Calculated properties

an O vacancy near the interface of GeO2 on Ge(111) (0.6 Å into the amorphous GeO2 from interface 1, at a site bonded to 2 Ge) was studied in HSE06 (remark: one site in one model; one charge is only metastable; not converged with the cell's size; this method missed its lab check; includes rebonding), where its mass-weighted displacement ΔQ between the charge states (+2/0) equals 24.8 amu^½ Å.
An In atom (bonded to 6 O; 3.52 Å from the defect) at interstitial H (charge -1; as H on metal; nearest metals Zn at 1.7 Å, Zn at 1.7 Å, Zn at 2.1 Å, In at 3.4 Å and Zn at 3.5 Å) in non-crystalline In-Zn oxide of metal composition In:Zn = 1:1 was studied in r2SCAN (remark: such values missed their lab check, which had only other elements; a learned potential made the glass; usually not the lowest form at this charge; includes a lasting rearrangement of the glass), where its quadrupole coupling C_Q of ¹¹⁵In equals 243 MHz and its field-gradient asymmetry η equals 0.71.
The band of the rock of CH3 bonded to C (mixed with the Hf-N stretch of N bonded to two C and Hf; rock of CH2 bonded to C and N; the lower in wavenumber of 2 such; one mode per cell) at the reacting site after the step Si-H* + Hf(NEt2)4 → Si-Hf(NEt2)3* + HNEt2 on (2×1)-reconstructed Si(100) surface with each dimer atom capped by a single H (cell covering 1.2 square nanometres) was studied in r2SCAN+rVV10 (remark: not checked against measurements; the product may have lower forms), where its infrared intensity (per cell, field normal to the surface) equals 0.0 km/mol.
Within LAK on r2SCAN geometries, an O atom (bonded to 3 In and 1 Zn; 2.76 Å from the defect) at interstitial H (charge +1; as a hydroxyl; nearest metals Zn at 2.2 Å, Zn at 2.5 Å, In at 2.6 Å, In at 2.6 Å and In at 2.8 Å) in non-crystalline In-Zn oxide of metal composition In:Zn = 1:2 (remark: such values missed their lab check; a learned potential made the glass) is found to have a quadrupole coupling C_Q of ¹⁷O of 0.97 MHz.
Within ωB97X-D3(BJ), the post-reaction complex of the gas-phase protolysis PtF₆ + CH₃SH → Pt(CH₃S)F₅ + HF (multiplicity = 3) is found to have a H-F distance (bond that the reaction forms) of 0.95 Å and a H-F Mayer bond order (bond that the reaction forms) of 0.89.
the aqueous cleavage of the Si-Si bond of SiH3-SiH3 (a cluster model of silicon) by HF2⁻ (no further explicit waters, etchant at 1 mol/L, associative path) was studied in ωB97M-V/SMD//B3LYP-D4 (remark: this method missed its lab check; with so few waters the separated reactants lie too high, so the etchant seems too reactive), where its electronic energy of the reactant complex relative to the separated reactants equals -9.5 kJ/mol, its electronic energy of the first transition state relative to the separated reactants (Si-F forms) equals 28.8 kJ/mol, its electronic energy of the intermediate relative to the separated reactants (adduct) equals 12.5 kJ/mol, its electronic energy of the second transition state relative to the separated reactants (Si-Si breaks and H transfer) equals 35.9 kJ/mol and its electronic energy of the product complex relative to the separated reactants equals -131.9 kJ/mol.
a single Zn adatom on Zr(0001) was studied in RPBE (remark: the same calculation in r2SCAN+rVV10 missed its lab check on metal adatoms; the program warned about an electronic state; the slab's magnetism may be an artefact), where its adsorption energy from the free atom (negative if bound) equals -1.137 eV.
the aqueous half-reaction [VOF(OH)(H₂O)₃] + e⁻ ⇌ [VF(OH)₃(H₂O)]⁻ + H₂O was studied in r2SCAN-D4/SMD//B3LYP-D4 with no outer waters and a literature proton hydration energy (remark: the same calculation in ωB97M-V/SMD missed its lab check; the method's mean absolute error on like measurements is 0.26 V), where its standard reduction potential vs SHE equals -0.49 V.
a shorted capacitor of polar (Pca21) Hf0.5Zr0.5O2 (001) between Ti-ended TiN(111) electrodes (8 cation planes thick, ordered alloy, rock-salt TiN strained to fit the film, abrupt single-domain model, polarization counted from cubic fluorite, with Ta in place of the metal of the electrode's first plane at its top interface, polarized away from the top interface) was studied in RPBE on r2SCAN+rVV10 geometries (remark: the same calculation in HSE06 missed its lab check; the film became distorted at an interface), where its electron barrier (interface that the polarization points away from) equals 0.86 eV, its electron barrier (interface that the polarization points toward) equals 0.33 eV, its hole barrier (interface that the polarization points away from) equals 3.27 eV and its hole barrier (interface that the polarization points toward) equals 3.80 eV.
Within CCSD(T)//ωB97X-D3(BJ), the gas-phase dissociative electron attachment e⁻ + SiF2(OtBu) → SiF(OtBu) + F⁻ (remark: not checked against measurements) is found to have a thermochemical threshold energy at 0 K of 1.17 eV.
Within r2SCAN ΔSCF on r2SCAN+rVV10 geometries, a surface Zn atom (bonded to 3 O, and to N of the adsorbate; 0.1 Å below the adsorbate-free surface's top heavy atom; one of 2 alike) beside the adsorbed product of the step Sn(NMe2)4 → Sn(NMe2)3* + NMe2* on pristine (101̄0)-oriented slab of wurtzite-phase ZnO (adsorbate coverage of 0.75 per nm²) (remark: its lab check passed, but had no case like this; its calibration, in a metal, may not carry over; the product may have lower forms) is found to have a core-level Zn 2p3/2 binding energy (from the vacuum level of the adsorbate-free surface, calibrated to one measured line) of 1026.67 eV.
Ni at the Σ9 (221)[11̄0] symmetric tilt grain boundary in fcc Rh (substitutional (Rh replaced), solute loading 2.31 atoms per nm²) was studied in r2SCAN + Landauer transport (remark: this method missed its lab check on pure metals' clean boundaries; what a magnetic solute adds depends strongly on the functional; the functionals differ on the solute's moment; may not be converged), where its specific resistance of one spin channel alone (spin up) equals 0.956 fΩ m² and its specific resistance of one spin channel alone (spin down) equals 0.865 fΩ m².
A Ga atom (bonded to 5 O at 1.84 to 2.05 Å) in non-crystalline In-Ga oxide of metal composition In:Ga = 1:5 (quenched, defect-free, sample ID 8) was studied in HSE06 on r2SCAN geometries (remark: such values missed their lab check; a learned potential made the glass), where its quadrupole coupling C_Q of ⁷¹Ga equals -12.3 MHz.
The band of the O-H stretch of hydrogen-bonded OH bonded to Si (one mode per cell) at the reacting site before the step O-MoCl4* + N2H4 → O-MoCl3(NHNH2)* + HCl (earlier: MoCl5 binds at O-H and loses Cl as HCl) on SiO₂(101) (α-cristobalite, 4.9 single silanols/nm²) (cell covering 1.6 square nanometres) was studied in r2SCAN+rVV10, where its mean length of the stretching bonds equals 0.969 Å, its Cartesian force constant between the bond's two atoms (along the bond) equals 45.4 eV/Å² and its hydrogen-bond length from H to Cl equals 2.28 Å.
an additional W atom dissolved in a-SiC:H (42% H) (defect charge +1, E_F at mid-gap, mean over cells (lowest-energy site in each)) was studied in r2SCAN (remark: not checked against measurements; the glass is a bond-switching model; an electronic state is unsure), where its solution energy (against bulk W) equals 4.12 eV and its solution energy (against a free W atom) equals -3.80 eV.
TiSi₂ in Cmcm, #63 (C49, axes ordered a < c < b, [010] uniaxial tension, transverse and shear stresses relaxed) was studied in r2SCAN (remark: this method missed its lab check), where its ideal tensile strength (first peak of the true stress) equals 22.0 GPa and its ratio of the ideal strength to the Young's modulus equals 0.123.